{"compound": "B2SeS2", "space_group": "C2", "method": "r²SCAN+rVV10", "mean atomic volume [Å³ per atom]": 18.1}
{"compound": "La1 O2 Zr1", "space_group": "P1", "method": "r²SCAN", "volumetric mass density [g/cc]": 6.50, "energy relative to competing phases [meV per atom]": 92, "cohesive energy of the solid [eV/atom]": 6.78, "N(EF) [per eV per atom]": 0.16}